Simulation summary

Compound; Case; Method; Remark; Zn 1s BE shift (initial state only) vs. mean Zn BE of the defect-free film [eV]; Initial-state contribution to the Zn 1s binding energy shift, referenced to the same atom with no defect present [eV]
amorphous InGaZnO4 generated with a cooling rate of 270 K/ps; "Zn atom (bonded to 5 O; 3.81 Å from the defect) at an O vacancy holding one H (charge +1; as H on metal; the missing O was bonded to 2 In and 2 Ga; nearest metals Ga at 1.8 Å, In at 2.1 Å, Ga at 2.3 Å, In at 2.5 Å and In at 3.6 Å)"; DFT (r2SCAN); "not checked against measurements; a learned potential made the glass; without the cell's charged background, about 0.2 eV higher per unit of positive charge; with the core hole its sign may differ"; 0.20; 0.31